diamond cubic silicon (Fd$\bar{3}$m, cubic), Tc interstitial defect (Tc$_{\mathrm{i}}$), charge 0, spin 1/2, about D2d symmetry, nucleus: Si with 4 Si at 2.36 Å, 5.93 Å from the atom with the most spin, mean of 8 alike / r²SCAN on HSE06 geometries (remark: sensitive to the k-mesh; the isotropic part lacks core polarization) / isotropic ²⁹Si hyperfine coupling a: -9.65 MHz / axial ²⁹Si hyperfine coupling b (A∥ = a + 2b): -0.64 MHz